Simulation summary

formula  space group  method  remark  E<sub>f</sub> [eV per atom]
PbBeZn<sub>2</sub>S<sub>4</sub>  P3m1  r2SCAN+D3(BJ)  -  -0.86
Lu2Si2O7  P21/c  SevenNet-0 (machine-learned potential)  -  -3.32
Ba<sub>2</sub>SrS<sub>3</sub>  Immm  RPA@r2SCAN  -  -2.51
Ti4RhCu  Cmmm  MACE-MPA-0 (machine-learned potential)  -  -0.37
MgTiRhGa  F-43m  DFT (PBEsol)  -  -0.53
HfTi3Si2C6  P3m1  hybrid DFT (HSE06)  -  -0.19
Ti<sub>4</sub>Mo<sub>3</sub>Ir  Pmmm  r2SCAN+rVV10  -  -0.34
GaAl3As2P2  P3m1  PET-MAD-S 1.6 (machine-learned potential)  -  -0.61
ZnInAlSe<sub>4</sub>  I-4  DFT (r2SCAN)  -  -0.88
ScZr<sub>3</sub>O  Pm-3m  DFT (r2SCAN)  -  -1.18
Ga<sub>3</sub>P<sub>2</sub>As  P-4m2  AM05  doubtful: it includes the strain energy of another functional's geometry  -0.38
TlGaSSe  R3m  r2SCAN+D3(BJ)  -  -0.46
LiAg<sub>2</sub>In<sub>3</sub>O<sub>6</sub>  C2/m  AM05  doubtful: it includes the strain energy of another functional's geometry  -1.30
Nb<sub>2</sub>MoZn  P4/mmm  RPA@r2SCAN  -  -0.07
potassium hexafluoroniobate (KNbF<sub>6</sub>)  Fm-3m  DFT (PBEsol)  -  -3.19
LiPtH  P4/mmm  DFT (r2SCAN)  -  -0.43
W<sub>5</sub>MoAl<sub>2</sub>  P-4m2  r2SCAN+SOC  -  -0.10
V4CuRe3As4  I4mm  DFT (PBEsol)  -  -0.07
CsRbS  P4<sub>2</sub>/mmc  DFT (PBEsol)  -  -1.04
ZnCdPb<sub>2</sub>P<sub>3</sub>As  P1  MACE-MPA-0 (machine-learned potential)  -  0.07
Sr<sub>2</sub>Ru<sub>4</sub>Si<sub>2</sub>AsP  Amm2  DFT (r2SCAN)  -  -0.84
Ga<sub>2</sub>GeTe  I-42d  MS-PBEl  -  -0.17
ScAlPAs  P-4m2  PET-OMAD-S (machine-learned potential)  -  -0.63
Sr3Bi2Se4Te2  R-3m  r2SCAN+D3(BJ)  -  -1.45
Ga<sub>2</sub>Sc<sub>2</sub>BN<sub>5</sub>  Imm2  MACE-MPA-0 (machine-learned potential)  -  -0.79
MgSc<sub>2</sub>Zr  P4mm  hybrid DFT (HSE06)  doubtful: it includes the strain energy of another functional's geometry  0.00
MgCdHgTe<sub>3</sub>  P3m1  WC  doubtful: it includes the strain energy of another functional's geometry  -0.45
In<sub>2</sub>Ga<sub>4</sub>NP<sub>4</sub>As  P1  GAM  -  -0.15
MgPb3S2Se2  R-3m  DFT (r2SCAN)  -  -0.86
MgHfZn<sub>2</sub>  Fm-3m  MACE-MPA-0 (machine-learned potential)  -  -0.13
HfMoCN  Pmn2<sub>1</sub>  DFT (r2SCAN)  -  -0.64
Mg2SnPbS2Se2  Cm  optB88-vdW  -  -1.10